Simulation summary

Task: estimate the PW91 result for a neutral W_Mo center in ordered W₀.₅Mo₀.₅B₂ (space group #160) (vs. pure elements, 24 atoms/cell) (remark: doubtful: it includes the strain energy of another functional's geometry).
Answer: defect formation energy 0.3 eV

Q: What does PBE+D3(BJ) give for WMo2VS8 (space group Cm)?
A: The unit-cell edge length a is 24.39 angstrom, the b-axis length is 3.150 angstrom, the length of lattice vector c is 5.461 angstrom, the ρ is 5.550 g cm⁻³, the average nearest-neighbor distance ⟨dNN⟩ is 2.376 angstrom and the β angle of the conventional unit cell is 102.9 degrees.

Task: estimate the PBE result for C substituting for N (site 2 of 2) in NaAgN2O4 (space group Cm) (25% C).
Answer: theoretical largest Eg near the Fermi energy 0.847 eV and theoretical energy of the lowest unoccupied state relative to the highest occupied state 0.627 eV

Task: estimate the LDA result for the (0001) surface of alpha-quartz GeO2 (space group P3121) (5.6 Å film).
Answer: average nearest-neighbor distance ⟨dNN⟩ 1.712 angstrom, film thickness measured between the outermost atomic centers 4.405 angstrom and smallest interatomic separation 1.650 angstrom

Q: What does PBEsol give for a (010) film of ScInN2 (about 9 Å thick, with Ga for the outermost Sc)?
A: The average nearest-neighbor distance ⟨dNN⟩ is 2.195 angstrom, the thickness between the outermost atoms is 6.894 angstrom and the nearest-neighbor distance between a substituted site and the rest of the film is 2.079 angstrom.

Task: estimate the SevenNet-l3i5 (machine-learned potential) result for Nb₃W₂C₂N₃ (space group #156).
Answer: Hill-averaged shear modulus GH 141.5 GPa, modulus of elasticity (Hill average) 373.1 GPa, elastic stiffness c11 528.6 GPa, elastic stiffness c12 263.5 GPa, elastic stiffness c13 222.8 GPa and elastic stiffness c33 614.1 GPa

Task: estimate the LDA result for Sn substituting for Ga in InGaN2 (space group R3m) (1 in 7) (remark: doubtful: it includes the strain energy of another functional's geometry).
Answer: substitutional energy 1.5 eV

Task: estimate the HSE06 result for a thin film exposing the (11-20) face of Al₂CTe (thickness ≈ 7 Å, indices referred to the ordered cell, S substituted for the outermost Te).
Answer: theoretical direct gap Eg,dir 1.840 eV

Task: estimate the vdW-DF2 result for Al substituting for C (site 2 of 2) in SnC3O8 (space group C2) (1 in 6) (remark: doubtful: it includes the strain energy of another functional's geometry).
Answer: substitutional energy -6.3 eV

Q: What does PBEsol give for an ultrathin sheet of Al₅GaTe₃Se₃ (remark: doubtful)?
A: The IP is 5.5 eV.

Task: estimate the LDA result for a neutral v_Zr center (4-fold site) in HfZr₂SiO₈ (space group #82) (vs. pure elements, 24 atoms/cell) (remark: doubtful: it includes the strain energy of another functional's geometry).
Answer: defect formation energy 17.3 eV

Q: What does PBE give for 4H-metallic silver(0001) (film thickness 16.3 Å)?
A: The density of states within about 0.2 eV of the Fermi energy is 0.296 states/eV per atom.

Task: estimate the PBEsol result for Co₃Pd(110) (space group #47) (film thickness 8.3 Å).
Answer: magnetic moment per atom 1.4 μ_B/atom

Task: estimate the r²SCAN result for Mn substituting for Ir in A15 V3Ir (space group Pm-3n) (1 in 8).
Answer: density of states within about 0.4 eV of the Fermi energy 0.646 states/eV per atom

Task: estimate the PBEsol result for a P_O center in ceria (ceric oxide) (substituted fraction x = 1/16).
Answer: unit-cell edge length a 5.487 angstrom, average of the 4 shortest interatomic distances from the doping site 2.523 angstrom and lattice volume change on a per-atom basis 5.037 %

Q: What does PBE give for a Sn_Bi center in Bi₂Ti₄O₁₁ (bismuth tetratitanate) (space group #12) (substituted fraction x = 1/4)?
A: The unit-cell edge length a is 14.95 angstrom, the b-axis length is 3.786 angstrom, the length of lattice vector c is 10.32 angstrom, the average of the 5 shortest interatomic distances from the doping site is 2.267 angstrom and the lattice volume change on a per-atom basis is 0.161 %.

Q: What does LDA give for a sheet of Hf3S5Te?
A: The conduction band minimum below the vacuum level is 5.2 eV.

Q: What does PBEsol give for In₂AlAs₃(11-20) (space group #156) (film thickness 6.3 Å)?
A: The theoretical direct gap Eg,dir is 0.661 eV.

Task: estimate the PBE result for GeSi₄C(11-20) (space group #156) (film thickness 3.6 Å) (remark: doubtful: it includes the strain energy of another functional's geometry).
Answer: surface energy per unit area 0.7 J m⁻²

Task: estimate the SevenNet-0 (machine-learned potential) result for a neutral Hf vacancy in Hf2W2C3 (space group R-3m) (28-atom cell, from the pure elements).
Answer: defect formation energy 3.5 eV

Q: What does SevenNet-l3i5 (machine-learned potential) give for a neutral Naᵢ center in Na₃ClI₂ (space group #164) (vs. pure elements, 24 atoms/cell)?
A: The defect formation energy is -0.2 eV.

Task: estimate the LDA result for In₂Ga₄PSb₄As (space group #6).
Answer: mixing enthalpy with respect to Pm In₂Ga₄PAs₅ and Pm In₂Ga₄PSb₅ 12.68 meV per atom

Task: estimate the PBEsol result for Ge₃N₄ (trigermanium tetranitride) (space group #220).
Answer: orientationally averaged electronic relative permittivity εr,∞ 5.821

Task: estimate the PBEsol result for a sheet of CdSbSe3.
Answer: conduction band minimum below the vacuum level 4.9 eV

Q: What does PBEsol give for ordered Cd₀.₂Zn₀.₈S₀.₂Se₀.₈(100) (space group #44) (film thickness 4.0 Å)?
A: The average nearest-neighbor distance ⟨dNN⟩ is 2.345 angstrom, the film thickness measured between the outermost atomic centers is 2.889 angstrom and the smallest interatomic separation is 2.269 angstrom.

Task: estimate the PET-OMat-S (machine-learned potential) result for a neutral v_N center in TaNbCN (space group #25) (vs. pure elements, 32 atoms/cell).
Answer: defect formation energy 4.1 eV

Task: estimate the PBEsol result for MoCrSi₂(001) (space group #4) (film thickness 14.1 Å).
Answer: density of states within about 0.2 eV of the Fermi energy 0.817 states/eV per atom, degree of spin polarisation around EF 22.91 % and largest local spin magnetic moment μ_spin 1.397 μB

Q: What does rev-vdW-DF2 give for a neutral v_W center in ordered W₀.₅Mo₀.₅Se₀.₅Te₁.₅ (space group #156) (supercell of 24 atoms) (remark: doubtful)?
A: The net spin magnetic moment per cell is 0.412 μB and the largest local spin magnetic moment μ_spin is 0.051 μB.

Task: estimate the PBE result for PtAuSn₂(11-20) (space group #164) (film thickness 6.4 Å).
Answer: average nearest-neighbor distance ⟨dNN⟩ 2.725 angstrom, film thickness measured between the outermost atomic centers 4.317 angstrom and smallest interatomic separation 2.671 angstrom

Task: estimate the PBE result for a neutral Ta vacancy in TiTaAlC (space group P-3m1) (32-atom cell, from the pure elements) (remark: doubtful: it includes the strain energy of another functional's geometry).
Answer: defect formation energy 3.8 eV

Task: estimate the PBEsol result for a (11-20)-oriented surface of CaMgSi (calcium magnesium silicide) (space group #187) (film thickness 4.6 Å).
Answer: electron work function 3.3 eV

Q: What does PBE give for ordered GeTe₀.₅S₀.₅ (space group #123)?
A: The volume per atom is 24 Å³ per atom.